At the r2SCAN+U level, Ba<sub>2</sub>Cu(AsO<sub>4</sub>)<sub>2</sub> [C2/m] shows a K<sub>0</sub> of 59 GPa.

At the HSE06 (on a learned potential's structures, which DFT didn't relax again where its forces were small, with any size correction from that potential's own relaxations, and in HSE06's lattice) level, AlCrO<sub>3</sub> [R3c] (ion: O, by: vacancy, directions: 1) (remark: here with no correction for the supercell's size) shows a V_O hopping barrier E<sub>mig</sub> for the easiest percolating pathway at the HSE06 level of 1.27 eV.